First-principles data

AlMe2Cl adsorbate on pristine Au(111) (adsorbed as the whole molecule, 0.86 per square nanometre) was studied in r²SCAN+rVV10 (remark: the real surface's reconstruction is left out), where its min. d(Al–Au), adsorbate Al to surface Au equals 2.78 Å, its min. d(Cl–Au), adsorbate Cl to surface Au equals 2.70 Å, its largest change in Al-Cl bond length on adsorption equals 0.104 Å and its largest change in Al-C bond length on adsorption equals 0.033 Å.